zircon (ZrSiO4), Zr-site vacancy, spin magnetic moments of 1 and 0 μB in charge states -1 and -2, respectively
functional: HSE
remark: one charge is never the lowest (negative U); the carrier changes its orbital on the way; such barriers missed their lab check, and real ones can be far lower
classical electron-capture energy barrier from the crossing of the configuration-coordinate curves, initial charge -1: 2.21 eV
Marcus hole-capture barrier, q = -2: 0.01 eV

zinc-blende ZnTe, Ni at the Zn position, spin magnetic moments of 2 and 1 μB in charge states 0 and -1, respectively
functional: HISS
remark: such barriers missed their lab check, and real ones can be far lower
Marcus hole-capture barrier, q = -1: 1.21 eV